DFT results

According to the relaxation of a second structure type (r2SCAN), chalcopyrite TlCuSe2 has a calculated change of the functional's gap to the α-NaFeO2-type form of 0.00 eV and a change of volume to the α-NaFeO2-type form of -16.6 %.
According to the relaxation of a second structure type (r2SCAN+rVV10), AgAlTe2 in I-42d has a calculated change of the functional's gap to the α-NaFeO2-type form of -1.71 eV and a change of volume to the α-NaFeO2-type form of -19.4 %.